DFT results

Crystal & Case & Theory & Remark & Initial-state Ga 1s binding-energy shift (relative to its element's mean in the defect-free film) [eV] & Initial-state Ga 1s binding-energy shift (relative to the same atom without the defect) [eV] \\
\hline
amorphous InGaZnO4 (cooled at 270 K/ps) & Ga atom (bonded to 4 O; 3.44 Å from the defect) at an O vacancy holding one H (charge -1; as H on metal; the missing O was bonded to 2 In and 2 Zn; nearest metals Zn at 1.9 Å, In at 2.0 Å, In at 2.5 Å, Zn at 2.8 Å and In at 3.5 Å) & r2SCAN meta-GGA & not checked against measurements; a learned potential made the glass; metals trap two of the electrons, and in HSE06 such forms are almost never as stable as charge +1; includes a lasting rearrangement of the glass; without the cell's charged background, about 0.2 eV higher per unit of positive charge; with the core hole its sign may differ & -0.58 & -0.10 \\